Hf$_3$Tc$_3$BeGe$_2$ (P$\bar{6}$2m) by linear response in r2SCAN -> electron-phonon coupling λ in r2SCAN 0.45